First-principles data

| Compound | Space group | System | Theory | Remark | Migration barrier for 3D diffusion without ZPE correction [eV] | Migration energy E$_{m}$ for three-dimensional diffusion including r2SCAN ZPE [eV] |
|---|---|---|---|---|---|---|
| NTa$_{2}$ | P-31m, no. 162 | C$_{\mathrm{i}}$ migration, in its equilibrium configuration C kicks out a host N atom and occupies its site | r²SCAN+rVV10 on rescaled r²SCAN geometries | not checked against measurements; the lowest interstitial has a host atom off its site, which may take a high barrier to reach; in the undisturbed crystal it would dissolve less, bind to vacancies more strongly and perhaps move faster; reaching this path from the most stable site may cost more | 3.81 | 3.77 |